Formula & Space group & Method & DOS(E$_{F}$) [per eV per atom] \\
\hline
monoclinic Ag$_{5}$Mn$_{2}$Cl$_{12}$ & C2/m, monoclinic & r2SCAN+U & 0.42 \\